DFT results

Formula	Space group	System	Method	Remark	Seebeck coefficient at room temperature and a carrier concentration of 1e+18 cm⁻³ [μV/K]	Seebeck coefficient at room temperature and a carrier concentration of 1e+19 cm⁻³ [μV/K]	Seebeck coefficient at room temperature and a carrier concentration of 1e+20 cm⁻³ [μV/K]	Seebeck coefficient at room temperature and a carrier concentration of 1e+21 cm⁻³ [μV/K]
CuInS2	R3m	holes in the valence band	r2SCAN+SOC	The undoped crystal's own electrons and holes change the coefficient by 10 μV/K or more up to 10²⁰ per cm³ at 300 K, up to 10²⁰ at 600 K and up to 10²¹ at 900 K, and the second set's often at heavier doping and lower temperature too. Those values, of which some even have their sign reversed, hang on the overlap, and on giving electrons and holes the same relaxation time. r2SCAN can close a real gap. HSE06 gives these bands a gap of 0.02 eV	-31	-25	32	55
Al3BN4	Cm	electron transport	r2SCAN+SOC	-	-410	-220	-79	-41